Simulation summary

GeSi₂O₆ (#5), under biaxial strain of +1.5% in the (100) plane, other dimensions fixed | GGA-PBE | electron effective mass m* 0.55 m₀
Sc₂ZnSiO₆ (#187) | GGA-PBEsol | electron effective mass m* 0.53 m₀
LiNbS₃ (#148), +1.5% strain applied along the [1-100] axis | WC (remark: doubtful) | electron effective mass m* 0.89 m₀
NaAsF₄ (#63) | GGA-PBEsol (remark: doubtful) | electron effective mass m* 2.08 m₀
AuInCl₄ (#12) | PBE+D3(BJ) | electron effective mass m* 0.47 m₀
NiO (#166) | PBEsol+U | electron effective mass m* 0.29 m₀
Ba₂TiSnO₆ (#123), ε_biax = -2% in the (110) plane | GGA-PBEsol | electron effective mass m* 0.40 m₀
BaSrTi₂O₆ (#25), at 3 gigapascals | GLLB-SC | electron effective mass m* 0.78 m₀
ZrPtS₄ (#12), +0.8% strain applied along the [001] axis | rVV10 | electron effective mass m* 0.39 m₀
Ga3AlAs4 (Cm), +3% uniaxial strain along [001] | GGA-PBEsol | electron effective mass m* 0.04 m₀
Ca₂BVO₆ (#146) | GGA-PBEsol | electron effective mass m* 4.59 m₀
B3 ZnO, ε_biax = -1.5% in the (111) plane | LDA (VWN) | electron effective mass m* 0.13 m₀; vs measured: unstrained ZnO (phase not stated): electron mass 0.275 m_e (6 K, cyclotron resonance)
ordered Ge₀.₅Si₀.₅O₂ (#20) | r²SCAN+rVV10 | electron effective mass m* 0.59 m₀
TiO₂-II (#60), -0.8% strain applied along the [001] axis | optB88-vdW (remark: doubtful: the differences between the cells may be largely numerical noise or rounding) | electron effective mass m* 2.08 m₀; vs measured: unstrained TiO2 (anatase, I41/amd): electron mass 1 m_e (smallest effective mass, slightly oxygen-deficient)
In2Ga3AlN6 (Cm), -1.5% biaxial strain in the (100) plane | BLYP | electron effective mass m* 0.14 m₀
TiSiO₄ (#13), at 4 gigapascals | rVV10 (remark: doubtful) | electron effective mass m* 2.26 m₀
Ba₃Ti₂SnO₉ (#65), at 10 gigapascals | GGA-PBE | electron effective mass m* 2.00 m₀
Se (#152) | GGA-PBE | electron effective mass m* 0.10 m₀
Hf₂ZrO₆ (#139), at 4 gigapascals | GGA-PBE | electron effective mass m* 0.93 m₀
SrAgSBr (#129) | BLYP | electron effective mass m* 0.34 m₀
ordered Ge₀.₇Si₀.₃ (#44) | GGA-PBEsol | electron effective mass m* 0.25 m₀
ordered Ga₀.₅Al₀.₅P (#8), -1.2% strain applied along the [010] axis | PBEsol+D3(BJ) (remark: doubtful: the k-points may have missed a band edge, or a crossing of bands) | electron effective mass m* 0.34 m₀
YTaO₄ (#115) | LDA (remark: doubtful) | electron effective mass m* 0.63 m₀
ordered W₀.₅Mo₀.₅Te₂, two-dimensional crystal, uniaxial strain of +3% parallel to the shortest primitive vector | GLLB-SC (remark: doubtful: the k-points may have missed a band edge, or a crossing of bands) | electron effective mass m* 0.38 m₀